First-principles data

When a Pt(111)/MgTiO$_3$(0001) stack is calculated with r2SCAN+rVV10 with HSE06 band edges (remark: this method failed a lab check: a barrier's change between two metals on one substrate), the φ$_{Bn}$ is 2.10 eV and the φ$_{Bp}$ is 3.16 eV.
When the TiAl/BAs(001) metal-semiconductor junction is calculated with r2SCAN with HSE06 band edges (remark: this method failed a lab check: a barrier's change between two contacts on one III–V crystal; this method failed a lab check: a barrier's change between two nitrides or other such compounds on Si or Ge), the φ$_{Bn}$ is 1.12 eV and the φ$_{Bp}$ is 0.642 eV.